Relaxed structures from a DFT study of these cases:
- a Ga dangling bond (backed by three N) with added SH near the interface of Si3N4 on the polar faces of GaN
- a Ga dangling bond (backed by three N) near the interface of Si3N4 on the polar faces of GaN

They can include metastable forms and reference structures, such as a clean host or a free molecule. Learned potentials proposed many of the starting structures, and made any amorphous part.

A periodic cell (Ga75H21N146SSi50, charge +1, net moment 1 μB), relaxed in r2SCAN:
293
Lattice="11.4786 0 0 -0.4415 11.4701 0 -0.2932 -0.2245 23.9293" pbc="T T T"
H 7.232 10.31 0.025
N 10.159 1.24 0.45
N 0.031 6.638 0.549
N 9.183 4.411 0.693
N 1.687 0.443 0.841
N 6.993 1.975 0.796
N 3.838 2.723 0.849
N 0.76 3.575 0.845
N 6.134 4.991 0.775
N 2.169 8.865 0.823
N 10.539 9.643 0.776
N 4.301 11.103 0.789
N 3.058 5.784 0.866
N 8.304 7.362 0.928
N 5.265 8.087 0.888
N 7.416 10.412 1.012
Ga 8.736 2.508 1.255
Ga 10.133 7.849 1.345
Ga 9.231 10.978 1.31
Ga 6.53 0.283 1.448
Ga 0.402 1.687 1.361
Ga 5.693 3.18 1.411
Ga 10.948 4.885 1.423
Ga 4.755 6.273 1.411
Ga 1.783 7.04 1.36
Ga 0.842 10.19 1.376
Ga 3.372 0.91 1.459
Ga 2.582 4.093 1.467
Ga 7.849 5.57 1.465
Ga 3.918 9.345 1.487
Ga 6.999 8.622 1.554
N 0.358 1.748 3.335
N 8.799 2.513 3.266
N 10.968 4.841 3.34
N 1.694 7.095 3.341
N 10.109 7.853 3.304
N 9.222 10.944 3.288
N 6.537 0.204 3.399
N 3.476 0.955 3.407
N 5.657 3.268 3.37
N 2.573 4.011 3.407
N 7.879 5.556 3.382
N 4.817 6.324 3.377
N 3.914 9.37 3.405
N 0.817 10.13 3.351
N 7.006 8.618 3.458
Ga 1.684 0.456 3.978
Ga 10.091 1.242 3.98
Ga 7.018 2.003 3.951
Ga 3.904 2.742 4.023
Ga 0.803 3.519 3.987
Ga 9.213 4.274 3.981
Ga 6.105 5.039 4.012
Ga 3.027 5.817 3.974
Ga -0.049 6.61 4.01
Ga 8.356 7.342 4.01
Ga 5.234 8.088 4.047
Ga 2.125 8.866 4.004
Ga 10.531 9.652 3.96
Ga 7.46 10.432 3.995
Ga 4.348 11.162 4.047
N 10.093 1.229 5.943
N 7.017 1.993 5.921
N 0.812 3.522 5.94
N 9.22 4.28 5.933
N 3.027 5.814 5.937
N 2.135 8.874 5.95
N 10.528 9.649 5.918
N 7.462 10.417 5.948
N 1.692 0.462 5.955
N 3.908 2.751 5.978
N 6.122 5.042 5.953
N -0.06 6.589 5.957
N 8.35 7.348 5.951
N 5.235 8.095 5.98
N 4.351 11.162 5.994
Ga 6.574 0.214 6.576
Ga 3.455 0.969 6.602
Ga 0.378 1.745 6.592
Ga 8.769 2.499 6.577
Ga 5.689 3.253 6.568
Ga 2.576 4.038 6.577
Ga 10.984 4.797 6.584
Ga 7.89 5.56 6.555
Ga 4.788 6.303 6.59
Ga 1.717 7.089 6.585
Ga 10.108 7.881 6.589
Ga 7.01 8.627 6.562
Ga 3.898 9.365 6.584
Ga 0.81 10.144 6.583
Ga 9.224 10.915 6.592
N 6.572 0.2 8.543
N 8.765 2.504 8.537
N 5.695 3.247 8.521
N 2.576 4.038 8.537
N 11.001 4.797 8.54
N 7.889 5.571 8.495
N 4.793 6.286 8.54
N 1.725 7.089 8.53
N 10.115 7.903 8.541
N 7.005 8.629 8.508
N 3.897 9.341 8.522
N 0.816 10.13 8.546
N 3.463 0.968 8.577
N 0.382 1.748 8.562
N 9.228 10.914 8.557
Ga 3.919 2.794 9.138
Ga 9.215 4.31 9.12
Ga 6.141 5.028 9.147
Ga -0.045 6.607 9.135
Ga 8.342 7.358 9.112
Ga 5.244 8.079 9.127
Ga 4.355 11.108 9.112
Ga 1.673 0.433 9.178
Ga 10.092 1.233 9.179
Ga 7.005 1.984 9.174
Ga 0.841 3.522 9.227
Ga 3.02 5.811 9.202
Ga 2.14 8.861 9.203
Ga 7.463 10.392 9.163
Ga 10.553 9.673 9.259
N 9.212 4.347 11.046
N 8.354 7.382 11.029
N 1.682 0.408 11.14
N 10.076 1.248 11.126
N 3.926 2.806 11.096
N 6.157 4.989 11.101
N -0.05 6.641 11.057
N 5.262 8.039 11.055
N 7.45 10.392 11.142
N 4.333 11.046 11.064
N 7.004 1.958 11.173
N 0.847 3.53 11.242
N 3.017 5.81 11.165
N 2.142 8.841 11.157
N 10.559 9.738 11.299
Ga 3.488 0.956 11.444
Ga 6.508 0.153 11.65
Ga 8.799 2.576 11.69
Ga 10.974 4.878 11.652
Ga 7.884 5.631 11.707
Ga 4.817 6.26 11.717
Ga 10.095 7.897 11.733
Ga 7.004 8.582 11.695
Ga 0.373 1.705 11.825
Ga 5.688 3.236 11.767
Ga 1.678 7.067 11.832
Ga 3.924 9.221 11.789
Ga 9.148 10.997 11.837
Ga 2.622 4.058 11.912
Ga 0.921 10.107 11.965
H 0.279 1.468 13.366
N 8.978 2.965 13.541
N 6.121 -0.105 13.577
N 10.798 5.226 13.586
N 8.082 5.789 13.625
N 5.08 6.094 13.612
N 9.981 7.839 13.634
N 6.967 8.316 13.593
H 5.005 10.59 13.614
S 3.466 1.189 13.652
N 4.027 8.63 13.675
N 3.009 4.265 13.849
N 1.394 7.168 13.751
H 2.783 11.316 13.828
N 9.047 -0.011 13.94
N 5.629 3.165 13.895
H -0.014 4.559 14.004
N 1.55 9.855 13.967
H 6.604 3.414 14.094
Si 9.161 4.593 14.076
Si 8.379 7.438 14.151
Si 5.43 7.683 14.175
Si -0.222 6.869 14.275
Si 4.632 4.667 14.389
Si 2.463 8.376 14.446
H 0.473 2.659 14.465
H 9.361 10.962 14.469
Si 5.537 1.338 14.599
Si 8.855 1.719 14.684
Si 7.022 11.145 14.683
N 0.552 3.416 15.149
N 7.249 1.355 15.18
Si 2.154 3.956 15.311
Si 0.847 10.579 15.293
N 1.485 0.787 15.618
N 9.2 4.337 15.743
N 10.629 10.636 15.719
N 10.085 1.843 15.919
N 5.679 7.667 15.898
N 8.456 7.856 15.865
N 4.693 0.487 16.013
N 3.307 2.789 15.972
N -0.4 6.801 16.026
N 6.604 10.179 15.982
N 4.728 4.84 16.123
Si 10.607 3.469 16.176
N 2.814 8.054 16.17
Si -0.144 0.793 16.339
Si 3.006 1.173 16.345
H 9.035 5.124 16.357
N 1.948 5.288 16.421
Si 7.027 8.571 16.464
Si 9.788 7.585 16.913
Si 4.375 7.947 16.904
N 1.257 9.992 16.917
Si 4.572 3.377 17.044
Si 5.282 10.864 16.99
H 6.436 2.079 17.101
Si 3.445 5.425 17.222
Si 0.482 5.773 17.17
Si -0.384 10.183 17.339
N 11.071 4.211 17.619
Si 2.502 9.156 17.615
N 4.244 9.582 17.564
N 5.717 2.381 17.76
H 6.804 6.042 17.85
N -0.157 0.306 18.048
N 2.58 1.36 17.983
N 10.273 8.908 17.971
N 9.389 6.429 18.101
N 4.069 6.716 18.117
N 6.877 0.13 18.211
N 3.491 4.021 18.224
N 7.076 8.758 18.177
H 1.932 0.667 18.336
N 0.594 6.755 18.605
H 8.733 2.135 18.69
Si 7.919 5.985 18.808
Si 7.377 10.349 18.912
Si 2.663 2.745 18.979
N 9.642 2.201 19.14
Si 10.058 3.883 19.064
Si 5.931 1.272 19.196
N 8.35 4.418 19.344
Si 10.556 6.512 19.39
N 2.104 8.848 19.353
Si 10.35 0.679 19.462
N 8.973 10.664 19.543
Si 6.496 8.117 19.745
Si 10.102 9.29 19.678
Si 4.271 6.285 19.846
N 4.979 -0.057 19.968
N 1.285 3.031 19.985
Si 1.598 7.271 19.96
N 3.812 2.313 20.145
N 10.922 4.976 20.086
N 5.421 4.9 20.171
N 2.558 5.859 20.278
N 7.493 6.85 20.265
N 9.892 7.764 20.342
N 4.888 7.921 20.301
N 6.632 9.747 20.339
N 6.403 2.475 20.401
N 2.138 0.323 20.522
Si 7.119 4.039 20.456
Si 1.114 4.658 20.631
N -0.029 9.885 20.619
Si 1.716 10.066 20.598
Si 3.772 0.744 20.81
Si 4.899 3.372 20.785
Si 4.778 9.735 20.826
Si 1.124 1.595 21.078
H -0.389 10.697 21.14
N 10.985 0.931 21.161
Si 8.687 7.365 21.492
H 0.167 8.237 21.54
N 0.703 7.369 21.576
N 3.136 9.885 21.689
Si 7.257 10.095 21.936
N 8.358 0.288 22.16
N 7.362 4.311 22.188
N 0.77 4.834 22.335
N 8.199 8.743 22.335
N 4.516 3.648 22.435
N 9.545 6.026 22.376
N 5.526 10.152 22.421
H 7.558 0.825 22.52
N 4.077 0.948 22.484
Si 9.797 1.262 22.521
N 10.118 3.037 22.528
N 1.674 2.307 22.552
H 5.494 6.127 22.57
Si -0.167 6.242 22.663
Si 8.969 4.398 22.85
Si 5.788 4.733 22.96
Si 4.049 10.837 22.973
Si 3.426 2.413 23.06
Si 0.376 3.357 23.055
H 1.936 8.638 23.731
H 10.173 9.401 23.684
H 7.953 7.291 23.846
H 5.011 7.918 23.797

A periodic cell (Ga75H21N146SSi50), relaxed in r2SCAN:
293
Lattice="11.4786 0 0 -0.4415 11.4701 0 -0.2932 -0.2245 23.9293" pbc="T T T"
H 7.226 10.307 0.021
N 10.161 1.232 0.448
N 0.033 6.629 0.547
N 9.186 4.403 0.692
N 1.687 0.433 0.835
N 6.995 1.966 0.794
N 3.839 2.714 0.846
N 0.762 3.567 0.842
N 6.136 4.983 0.771
N 2.17 8.856 0.819
N 10.539 9.635 0.771
N 4.304 11.092 0.788
N 3.06 5.776 0.856
N 8.305 7.354 0.923
N 5.266 8.078 0.883
N 7.416 10.405 1.008
Ga 8.739 2.5 1.25
Ga 10.135 7.84 1.34
Ga 9.232 10.97 1.306
Ga 6.53 0.275 1.445
Ga 0.405 1.678 1.356
Ga 5.693 3.172 1.404
Ga 10.951 4.877 1.419
Ga 4.754 6.263 1.405
Ga 1.786 7.029 1.354
Ga 0.842 10.181 1.37
Ga 3.373 0.901 1.452
Ga 2.585 4.088 1.461
Ga 7.849 5.562 1.459
Ga 7 8.614 1.548
Ga 3.919 9.336 1.482
N 0.357 1.741 3.33
N 8.799 2.506 3.262
N 10.967 4.834 3.337
N 1.694 7.088 3.337
N 10.107 7.846 3.3
N 0.816 10.121 3.345
N 9.222 10.937 3.283
N 6.537 0.197 3.395
N 3.476 0.947 3.4
N 5.657 3.261 3.364
N 2.573 4.004 3.402
N 7.879 5.55 3.377
N 4.817 6.317 3.373
N 3.913 9.362 3.4
N 7.006 8.611 3.452
Ga 7.017 1.996 3.947
Ga 1.683 0.448 3.972
Ga 10.091 1.235 3.977
Ga 3.904 2.735 4.017
Ga 0.804 3.512 3.983
Ga 9.212 4.267 3.977
Ga 6.105 5.032 4.008
Ga 3.027 5.81 3.969
Ga -0.05 6.604 4.006
Ga 8.355 7.335 4.008
Ga 5.234 8.081 4.043
Ga 2.123 8.859 4
Ga 10.531 9.645 3.958
Ga 7.46 10.425 3.993
Ga 4.348 11.155 4.042
N 1.689 0.455 5.944
N 10.09 1.222 5.938
N 7.015 1.987 5.914
N 0.809 3.515 5.935
N 9.216 4.274 5.927
N 6.12 5.036 5.947
N 3.025 5.81 5.932
N 8.347 7.343 5.947
N 2.133 8.87 5.943
N 10.527 9.644 5.914
N 7.461 10.41 5.943
N 3.907 2.745 5.969
N -0.064 6.585 5.951
N 5.234 8.091 5.974
N 4.351 11.155 5.985
Ga 6.571 0.208 6.575
Ga 3.453 0.961 6.595
Ga 0.376 1.735 6.589
Ga 8.766 2.492 6.577
Ga 5.687 3.246 6.567
Ga 2.576 4.031 6.572
Ga 10.98 4.793 6.577
Ga 7.887 5.554 6.555
Ga 4.788 6.299 6.586
Ga 1.714 7.087 6.581
Ga 10.105 7.878 6.59
Ga 7.008 8.623 6.564
Ga 3.896 9.36 6.584
Ga 0.809 10.14 6.586
Ga 9.222 10.909 6.594
N 6.57 0.195 8.535
N 8.761 2.497 8.534
N 5.694 3.242 8.515
N 2.573 4.033 8.529
N 10.992 4.796 8.529
N 7.883 5.568 8.492
N 4.792 6.285 8.531
N 1.718 7.091 8.522
N 10.11 7.902 8.538
N 7 8.625 8.506
N 3.892 9.337 8.515
N 0.813 10.128 8.543
N 3.459 0.96 8.556
N 0.379 1.738 8.553
N 9.225 10.908 8.555
Ga 3.917 2.775 9.134
Ga 9.207 4.304 9.118
Ga -0.05 6.605 9.133
Ga 8.338 7.355 9.115
Ga 5.237 8.079 9.134
Ga 4.349 11.108 9.114
Ga 1.68 0.428 9.191
Ga 10.089 1.226 9.181
Ga 6.999 1.977 9.18
Ga 0.829 3.516 9.204
Ga 6.134 5.023 9.151
Ga 3.018 5.814 9.182
Ga 2.136 8.863 9.211
Ga 7.459 10.389 9.168
Ga 10.553 9.673 9.271
N 9.203 4.34 11.042
N 8.35 7.377 11.029
N 4.335 11.04 11.044
N 1.683 0.404 11.138
N 10.072 1.242 11.125
N 3.922 2.799 11.077
N 6.147 4.989 11.1
N 3.012 5.825 11.141
N -0.056 6.638 11.051
N 5.253 8.039 11.059
N 7.449 10.387 11.14
N 6.996 1.952 11.173
N 0.829 3.528 11.21
N 2.136 8.842 11.158
N 10.558 9.737 11.301
Ga 3.492 0.938 11.53
Ga 10.963 4.875 11.646
Ga 6.498 0.141 11.66
Ga 8.791 2.566 11.693
Ga 7.875 5.626 11.709
Ga 4.81 6.261 11.725
Ga 10.092 7.898 11.736
Ga 6.997 8.579 11.701
Ga 0.378 1.696 11.817
Ga 5.678 3.232 11.783
Ga 2.609 4.069 11.795
Ga 1.672 7.072 11.831
Ga 3.916 9.236 11.803
Ga 9.145 10.991 11.848
Ga 0.929 10.109 12.009
H 0.285 1.494 13.36
N 8.978 2.953 13.542
N 10.799 5.207 13.579
N 8.078 5.772 13.624
N 5.016 6.103 13.623
N 9.982 7.818 13.633
N 6.961 8.293 13.593
H 4.998 10.551 13.617
N 5.687 11.314 13.573
S 3.498 1.082 13.678
H 3.226 3.043 13.744
N 1.417 7.108 13.75
N 4.014 8.643 13.679
N 3.038 4.093 13.813
N 9.047 -0.021 13.942
N 5.66 3.2 13.871
H -0.01 4.542 13.996
N 1.455 9.783 13.963
H 6.638 3.423 14.077
Si 9.161 4.581 14.073
Si 8.377 7.42 14.149
Si 5.409 7.685 14.176
Si -0.211 6.852 14.266
Si 4.696 4.662 14.406
Si 2.442 8.374 14.438
H 0.481 2.642 14.483
H 9.361 10.956 14.478
Si 5.473 1.287 14.58
Si 8.835 1.708 14.686
Si 7.014 11.134 14.685
N 7.225 1.343 15.162
N 0.554 3.407 15.159
Si 0.845 10.592 15.27
Si 2.163 3.895 15.379
N 1.455 0.799 15.618
N 9.203 4.335 15.741
N 10.622 10.629 15.724
N 10.07 1.837 15.924
N 5.676 7.658 15.898
N 8.458 7.837 15.865
N 3.339 2.745 15.961
N -0.39 6.786 16.021
N 6.617 10.168 15.992
N 4.703 0.456 16.052
N 4.733 4.816 16.131
Si 10.601 3.458 16.178
N 2.809 8.051 16.17
Si -0.156 0.784 16.344
Si 3.004 1.148 16.333
H 9.042 5.126 16.351
N 1.97 5.272 16.413
Si 7.029 8.558 16.462
Si 9.798 7.575 16.907
Si 4.37 7.935 16.905
N 1.271 10.009 16.911
Si 4.551 3.335 17.048
Si 5.283 10.847 16.996
H 6.42 2.056 17.09
Si 3.467 5.399 17.236
Si 0.494 5.76 17.162
Si -0.373 10.177 17.332
N 11.075 4.2 17.618
Si 2.507 9.157 17.604
N 4.254 9.559 17.584
N 5.73 2.376 17.772
H 6.81 6.03 17.851
N 2.587 1.341 17.983
N 10.293 8.895 17.968
N -0.167 0.292 18.053
N 9.397 6.419 18.097
N 4.076 6.702 18.12
N 6.891 0.115 18.219
N 3.5 4.015 18.248
N 7.086 8.74 18.178
H 2.032 0.61 18.401
N 0.606 6.737 18.601
H 8.74 2.125 18.686
Si 7.928 5.975 18.806
Si 7.385 10.333 18.912
Si 2.667 2.73 18.97
N 9.643 2.19 19.149
Si 10.064 3.871 19.066
Si 5.945 1.263 19.189
N 8.356 4.41 19.348
Si 10.565 6.499 19.382
N 2.103 8.841 19.351
Si 10.352 0.664 19.462
N 8.979 10.644 19.553
Si 6.498 8.102 19.742
Si 10.114 9.277 19.673
Si 4.276 6.268 19.845
N 4.986 -0.065 19.972
N 1.285 3.019 19.984
Si 1.606 7.262 19.957
N 10.928 4.967 20.086
N 3.8 2.305 20.162
N 5.433 4.893 20.188
N 2.564 5.853 20.289
N 7.5 6.84 20.264
N 9.902 7.75 20.337
N 4.894 7.905 20.305
N 6.636 9.731 20.339
N 6.404 2.465 20.407
N 2.143 0.307 20.534
Si 7.117 4.032 20.454
Si 1.122 4.647 20.627
N -0.025 9.872 20.627
Si 1.721 10.052 20.6
Si 3.777 0.736 20.811
Si 4.899 3.362 20.781
Si 4.784 9.724 20.821
Si 1.129 1.586 21.074
H -0.386 10.684 21.144
N 10.989 0.92 21.164
Si 8.695 7.355 21.485
H 0.17 8.227 21.54
N 0.708 7.361 21.578
N 3.143 9.868 21.691
Si 7.264 10.081 21.932
N 8.363 0.275 22.16
N 7.367 4.301 22.189
N 0.774 4.824 22.334
N 8.208 8.731 22.336
N 4.52 3.638 22.436
N 9.55 6.016 22.375
N 5.534 10.139 22.422
H 7.561 0.813 22.512
N 4.081 0.935 22.488
Si 9.802 1.252 22.515
N 10.121 3.028 22.528
N 1.677 2.297 22.552
H 5.5 6.122 22.574
Si -0.162 6.232 22.658
Si 8.972 4.39 22.847
Si 5.791 4.725 22.953
Si 4.054 10.824 22.969
Si 3.43 2.403 23.055
Si 0.38 3.347 23.051
H 1.937 8.628 23.726
H 10.17 9.391 23.679
H 7.956 7.286 23.841
H 5.012 7.91 23.793

A periodic cell (Ga75H21N146SSi50, charge +2), relaxed in r2SCAN:
293
Lattice="11.4786 0 0 -0.4415 11.4701 0 -0.2932 -0.2245 23.9293" pbc="T T T"
H 7.227 10.311 0.024
N 10.159 1.239 0.448
N 0.028 6.64 0.547
N 9.181 4.411 0.692
N 6.99 1.975 0.79
N 3.838 2.725 0.848
N 0.756 3.577 0.846
N 6.132 4.992 0.772
N 2.169 8.868 0.816
N 10.537 9.645 0.769
N 4.299 11.104 0.79
N 1.684 0.452 0.882
N 3.052 5.785 0.895
N 8.301 7.363 0.924
N 5.263 8.089 0.882
N 7.414 10.413 1.009
Ga 8.732 2.51 1.258
Ga 10.127 7.852 1.345
Ga 9.228 10.978 1.312
Ga 0.382 1.701 1.371
Ga 5.696 3.182 1.414
Ga 10.943 4.888 1.426
Ga 4.767 6.278 1.411
Ga 1.768 7.051 1.365
Ga 0.835 10.178 1.375
Ga 6.532 0.284 1.451
Ga 3.39 0.916 1.468
Ga 2.574 4.079 1.473
Ga 7.848 5.571 1.465
Ga 3.919 9.346 1.488
Ga 6.998 8.623 1.555
N 0.356 1.75 3.336
N 8.798 2.514 3.264
N 10.966 4.843 3.339
N 1.693 7.097 3.338
N 10.107 7.855 3.301
N 0.817 10.134 3.344
N 9.221 10.946 3.285
N 6.536 0.206 3.398
N 3.475 0.957 3.408
N 5.656 3.269 3.368
N 2.572 4.014 3.406
N 7.877 5.558 3.379
N 4.813 6.325 3.371
N 3.912 9.372 3.403
N 7.004 8.619 3.456
Ga 1.682 0.459 3.985
Ga 10.086 1.242 3.983
Ga 7.017 2.004 3.955
Ga 3.905 2.745 4.027
Ga 0.8 3.523 3.991
Ga 9.211 4.276 3.982
Ga 6.105 5.04 4.013
Ga 3.026 5.82 3.98
Ga -0.053 6.612 4.011
Ga 8.354 7.344 4.011
Ga 5.234 8.091 4.048
Ga 2.126 8.87 4.005
Ga 10.528 9.654 3.96
Ga 7.459 10.433 3.997
Ga 4.35 11.163 4.05
N 10.093 1.23 5.942
N 7.017 1.995 5.92
N 0.812 3.523 5.939
N 9.22 4.282 5.931
N 3.027 5.817 5.936
N 8.349 7.35 5.949
N 2.135 8.876 5.947
N 10.529 9.651 5.915
N 7.462 10.418 5.947
N 1.692 0.464 5.954
N 3.907 2.753 5.977
N 6.12 5.044 5.951
N -0.06 6.59 5.955
N 5.234 8.097 5.978
N 4.351 11.164 5.993
Ga 6.574 0.216 6.577
Ga 3.455 0.97 6.605
Ga 0.377 1.746 6.594
Ga 8.769 2.501 6.579
Ga 5.689 3.255 6.569
Ga 2.576 4.04 6.58
Ga 10.983 4.799 6.584
Ga 7.89 5.562 6.555
Ga 4.788 6.305 6.592
Ga 1.716 7.091 6.586
Ga 10.107 7.883 6.589
Ga 7.011 8.629 6.562
Ga 3.898 9.367 6.585
Ga 0.81 10.145 6.585
Ga 9.223 10.917 6.593
N 6.573 0.201 8.543
N 8.766 2.506 8.536
N 5.695 3.249 8.52
N 2.576 4.041 8.537
N 11.002 4.798 8.539
N 7.89 5.573 8.494
N 4.794 6.288 8.539
N 1.725 7.092 8.529
N 10.115 7.905 8.54
N 7.005 8.631 8.507
N 3.897 9.343 8.521
N 0.817 10.132 8.547
N 3.463 0.97 8.577
N 0.383 1.75 8.561
N 9.229 10.916 8.556
Ga 3.919 2.796 9.138
Ga 9.216 4.311 9.118
Ga 6.142 5.029 9.144
Ga -0.045 6.608 9.134
Ga 8.343 7.36 9.11
Ga 5.245 8.081 9.125
Ga 4.356 11.111 9.111
Ga 1.673 0.435 9.178
Ga 10.092 1.236 9.179
Ga 7.005 1.986 9.172
Ga 0.842 3.524 9.227
Ga 3.022 5.814 9.2
Ga 2.14 8.863 9.201
Ga 7.463 10.395 9.161
Ga 10.552 9.675 9.257
N 9.214 4.349 11.046
N 8.355 7.384 11.029
N 1.683 0.411 11.14
N 10.078 1.25 11.126
N 3.927 2.809 11.095
N 6.16 4.99 11.099
N -0.048 6.642 11.057
N 5.264 8.041 11.056
N 7.451 10.394 11.142
N 4.335 11.047 11.063
N 7.006 1.96 11.171
N 0.849 3.532 11.241
N 3.021 5.814 11.163
N 2.143 8.842 11.157
N 10.559 9.739 11.3
Ga 3.49 0.958 11.441
Ga 6.51 0.156 11.647
Ga 10.976 4.877 11.649
Ga 8.8 2.576 11.688
Ga 7.886 5.631 11.7
Ga 4.822 6.26 11.709
Ga 10.097 7.897 11.728
Ga 7.007 8.586 11.692
Ga 0.374 1.708 11.826
Ga 5.689 3.237 11.762
Ga 1.68 7.068 11.826
Ga 3.925 9.224 11.781
Ga 9.149 11 11.834
Ga 2.624 4.063 11.913
Ga 0.921 10.11 11.956
H 0.278 1.472 13.368
N 8.973 2.967 13.542
N 6.12 -0.099 13.576
S 3.464 1.193 13.649
N 10.8 5.223 13.585
N 8.082 5.792 13.625
N 5.098 6.091 13.61
N 9.98 7.829 13.632
N 6.968 8.318 13.594
H 5.003 10.599 13.609
N 1.392 7.168 13.75
N 4.024 8.613 13.675
N 3.008 4.286 13.842
H 2.785 11.322 13.826
N 9.044 -0.007 13.94
N 5.63 3.167 13.892
H -0.012 4.554 14.002
N 1.552 9.849 13.97
H 6.606 3.414 14.091
Si 9.163 4.591 14.076
Si 8.377 7.442 14.154
Si 5.437 7.683 14.177
Si -0.223 6.86 14.276
Si 4.63 4.66 14.388
Si 2.459 8.372 14.443
H 0.478 2.657 14.469
H 9.359 10.965 14.468
Si 5.534 1.346 14.596
Si 8.853 1.721 14.685
Si 7.02 11.15 14.682
N 7.246 1.358 15.184
N 0.559 3.414 15.153
Si 2.166 3.95 15.305
Si 0.846 10.576 15.294
N 1.484 0.783 15.618
N 9.206 4.34 15.744
N 10.628 10.632 15.717
N 10.085 1.844 15.919
N 5.682 7.666 15.9
N 8.458 7.856 15.867
N 4.694 0.485 16.015
N 3.32 2.781 15.962
N -0.396 6.799 16.028
N 6.604 10.18 15.98
N 4.728 4.84 16.125
Si 10.612 3.468 16.176
N 2.818 8.053 16.172
Si -0.146 0.791 16.336
Si 3.001 1.179 16.348
H 9.038 5.126 16.359
N 1.954 5.287 16.424
Si 7.03 8.573 16.465
Si 9.791 7.583 16.913
Si 4.379 7.938 16.909
N 1.254 9.986 16.919
Si 4.561 3.37 17.038
Si 5.286 10.867 16.984
H 6.437 2.08 17.105
Si 3.45 5.42 17.226
Si 0.485 5.769 17.171
Si -0.388 10.182 17.337
N 11.073 4.21 17.622
Si 2.496 9.153 17.62
N 4.238 9.582 17.555
N 5.705 2.367 17.759
H 6.805 6.038 17.849
N -0.162 0.302 18.047
N 2.576 1.357 17.986
N 10.271 8.906 17.973
N 9.392 6.428 18.104
N 4.069 6.715 18.121
N 6.873 0.125 18.212
N 3.492 4.021 18.232
N 7.073 8.757 18.177
H 1.958 0.649 18.358
N 0.596 6.753 18.608
H 8.741 2.133 18.678
Si 7.922 5.982 18.806
Si 7.376 10.347 18.914
Si 2.662 2.742 18.979
N 9.642 2.2 19.144
Si 10.061 3.879 19.065
Si 5.924 1.265 19.194
N 8.354 4.418 19.346
Si 10.558 6.511 19.391
N 2.106 8.846 19.356
Si 10.349 0.677 19.461
N 8.972 10.662 19.547
Si 6.497 8.117 19.744
Si 10.101 9.29 19.677
Si 4.271 6.283 19.847
N 4.977 -0.065 19.97
N 1.29 3.028 19.995
Si 1.599 7.269 19.961
N 3.815 2.306 20.142
N 10.93 4.975 20.088
N 5.423 4.9 20.169
N 2.561 5.859 20.285
N 7.496 6.85 20.265
N 9.89 7.763 20.345
N 4.889 7.919 20.301
N 6.633 9.745 20.341
N 6.4 2.475 20.392
N 2.136 0.318 20.524
Si 7.123 4.036 20.455
Si 1.123 4.657 20.634
N -0.03 9.88 20.624
Si 1.715 10.062 20.601
Si 3.77 0.74 20.811
Si 4.896 3.372 20.781
Si 4.778 9.728 20.83
Si 1.121 1.589 21.079
H -0.392 10.691 21.144
N 10.983 0.926 21.162
Si 8.686 7.362 21.496
H 0.168 8.238 21.543
N 0.696 7.365 21.573
N 3.134 9.88 21.693
Si 7.258 10.095 21.938
N 8.355 0.287 22.163
N 7.361 4.305 22.186
N 0.775 4.831 22.34
N 8.197 8.741 22.338
N 4.512 3.647 22.432
N 9.545 6.02 22.374
N 5.526 10.148 22.423
H 7.559 0.819 22.537
N 4.076 0.945 22.484
Si 9.795 1.26 22.52
N 10.118 3.036 22.526
N 1.668 2.293 22.561
H 5.493 6.125 22.565
Si -0.169 6.239 22.665
Si 8.967 4.394 22.851
Si 5.788 4.731 22.958
Si 4.05 10.835 22.974
Si 3.428 2.41 23.06
Si 0.37 3.352 23.055
H 1.938 8.637 23.724
H 10.165 9.4 23.678
H 7.948 7.293 23.844
H 5.012 7.923 23.792
